Computed values

Crystal & Symmetry & Case & Method & Volume per atom [Å^3/atom] \\
\hline
tetragonal Pb₃Se₄Zn & P4/mmm, No. 123 & - & HISS & 27 \\
perovskite AlCTi₃ & - & +2.4% biaxial strain in the (001) plane & TPSS & 15 \\